L12 Fe3Al (Pm-3m)
functional: r2SCAN+rVV10
net spin moment: 1.79 μ_B/atom
experiment: Fe3Al (Fm-3m): saturation moment per atom = 1.3 μB

C14 TaCo2 (P63/mmc)
functional: PBEsol
average DOS within approximately ±0.4 eV of the Fermi level: 1.413 states/eV per atom
maximum site-projected spin moment: 0.000 μB

Hf6Sn2Ge (P-62m, No. 189)
functional: r2SCAN
atomic volume: 21.1 Å³ per atom

CaAuAs (P31m, No. 157), V(As)^{×} center (next to 3 Au and 6 Ca), 27-atom supercell, referenced to the pure elements
functional: PBEsol
formation enthalpy: 2.39 eV

SrCuBi (P-6m2, No. 187)
functional: r2SCAN
a-axis lattice constant: 4.579 Å
unit cell dimension c: 4.639 Å
theoretical density: 7.100 g/cm^3
mean distance to the closest neighbouring atom: 2.935 Å
closest atom–atom distance: 2.643 Å

ScHf6N8 (Fm-3m, No. 225), O(i)^{×} center, supercell size: 30 atoms
functional: PBEsol
average DOS within approximately ±0.4 eV of the Fermi level: 0.145 states/eV per atom

Sc3GaAl2N6 (Pm, No. 6)
functional: r2SCAN
a-axis lattice constant: 5.287 Å
b: 3.053 Å
unit cell dimension c: 7.485 Å

LaYAl2 (P4/mmm, No. 123), (110) facet, slab thickness = 5.2 Å
functional: LDA
remark: doubtful: it includes the strain energy of another functional's geometry
surface energy σ: 1.17 J/m^2